{"compound": "BaZrNb₂O₈", "space_group": "P3̄m1", "method": "r2SCAN meta-GGA", "m*_DOS (electrons) [mₑ]": 1.9, "effective density of states at the conduction band edge at room temperature [per cm³]": 6.8e+19, "energy difference between the first and second conduction bands [eV]": 0.00, "effective mass (holes) [mₑ]": 3.4, "hole DOS effective mass [mₑ]": 7.8, "effective DOS Nv (T = 300 K) [per cm³]": 5.4e+20}
{"compound": "CePaO₄", "space_group": "R3̄m", "method": "r2SCAN meta-GGA", "m*_DOS (electrons) [mₑ]": 15, "effective density of states at the conduction band edge at room temperature [per cm³]": 1.4e+21, "separation between the lowest conduction band and the next one of the same spin [eV]": 0.00, "effective mass (holes) [mₑ]": 24, "hole DOS effective mass [mₑ]": 23, "effective DOS Nv (T = 300 K) [per cm³]": 2.7e+21}
{"compound": "LaAlNpO₆", "space_group": "P3̄1c", "method": "r2SCAN meta-GGA", "m*_DOS (electrons) [mₑ]": 16, "effective density of states at the conduction band edge at room temperature [per cm³]": 1.6e+21, "separation between the lowest conduction band and the next one of the same spin [eV]": 0.00, "energy of the opposite-spin conduction band minimum above the CBM [eV]": 0.14, "hole DOS effective mass [mₑ]": 20, "effective DOS Nv (T = 300 K) [per cm³]": 2.3e+21}
{"compound": "NiInTeO₆", "space_group": "P4₂nm", "method": "r2SCAN+U", "m*_DOS (electrons) [mₑ]": 5.9, "effective density of states at the conduction band edge at room temperature [per cm³]": 3.6e+20, "separation between the lowest conduction band and the next one of the same spin [eV]": 0.00, "effective mass (holes) [mₑ]": 2.0, "hole DOS effective mass [mₑ]": 1.9, "effective DOS Nv (T = 300 K) [per cm³]": 6.7e+19}